- BiSnCuAu (#156): DFT (r2SCAN) D(E) averaged from about 0.2 eV below to about 0.2 eV above E_F 0.420 states/eV per atom
- AlN (#216), neutral N-site vacancy, 54-atom cell: DFT (PBEsol) (remark: doubtful: the moment doesn't fit the electron count, so bands are partly filled on this k-mesh) net spin magnetic moment per cell 0.774 μB, largest atomic spin magnetic moment 0.016 μB